Calculated properties

HISS predicts that stannite Cu2HgSnSe4 [I-42m] has a calculated max. energy gap near E_F of 0.817 eV and a calculated E_gap (HOMO-LUMO) of 0.817 eV. In experiments on Cu2HgSnSe4 (I-42m), the band gap is 0.17 eV (stannite, 300 K, direct).
HSE gives S substituting for O (site 4 of 4) in BaRuO4 [No. 14] (on 1 of 16 sublattice sites) a calculated max. energy gap near E_F of 1.668 eV, a calculated E_gap (HOMO-LUMO) of 1.668 eV, a total spin magnetic moment of the cell of 8 Bohr magnetons and a largest single-site spin moment (m_max) of 0.953 Bohr magnetons.
HSE predicts that Sb substituting for Te (site 2 of 4) in Cd5ZnSe2Te4 [P3m1] (1 in 16) (remark: doubtful: a missing or small moment may come from starting with too little spin, or none) has a calculated max. energy gap near E_F of 0.719 eV, a total spin magnetic moment of the cell of 0.000 Bohr magnetons and a largest single-site spin moment (m_max) of 0.000 Bohr magnetons.
DD-RSH-CAM gives AlB5N6 [C2] a calculated max. energy gap near E_F of 6.014 eV and a calculated E_gap (HOMO-LUMO) of 6.014 eV.
GGA-PBEsol gives O substituting for F in Rb2OsF2Br4 [No. 12] (on 1 of 8 sublattice sites) (remark: doubtful) a calculated max. energy gap near E_F of 0.271 eV.
DD-RSH-CAM gives RuSeTe [P213] a calculated max. energy gap near E_F of 1.117 eV and a calculated E_gap (HOMO-LUMO) of 1.117 eV.
DFT-LDA gives a sheet of SiSbSe3 a calculated max. energy gap near E_F of 1.029 eV and a calculated E_gap (HOMO-LUMO) of 1.029 eV.
HSE predicts that PbCO2Cl [No. 12] has a calculated max. energy gap near E_F of 4.497 eV and a calculated E_gap (HOMO-LUMO) of 4.497 eV.